DFT results

amorphous InGaZnO4 (cooled at 270 K/ps), O atom (bonded to 2 In and 2 Zn; to 3 In and 1 Zn without the defect; 3.44 Å from the defect) at interstitial H (charge +1; as a hydroxyl; nearest metals Zn at 2.6 Å, Zn at 2.6 Å, Zn at 2.7 Å, In at 2.9 Å and Ga at 3.1 Å) | r²SCAN (remark: not checked against measurements; a learned potential made the glass; without the cell's charged background, about 0.2 eV higher per unit of positive charge; with the core hole its sign may differ) | O 1s XPS binding energy shift (initial-state approximation) referenced to the mean of all O sites in the defect-free film: 0.16 eV | initial-state O 1s core-level shift (CLS) from the same atom's binding energy in the pristine structure: 0.27 eV